First-principles data

crystal; symmetry; case; method; remark; formation energy with Fermi level in mid gap [eV]
aluminum thiophosphate (AlPS4); P-42c, No. 112; S_{i} defect, in the growth that favours it most; r2SCAN+rVV10 with HSE06 band edges; -; 0.76
calcium thiosilicate (Ca2SiS4); Pnma, No. 62; S_{i} defect, in the growth that favours it most; r2SCAN with HSE06 band edges; -; 0.95
BiInS3; Pnma, No. 62; Sn_{Bi} defect, in the growth that favours it most; r2SCAN+rVV10 with HSE06 band edges; further charges may be stable; 0.61
BiScTe3; R3m, No. 160; F_{Te} defect, site 3a at 0 0 0.82, in the growth that favours it most; r2SCAN+rVV10 with HSE06 band edges; -; 1.60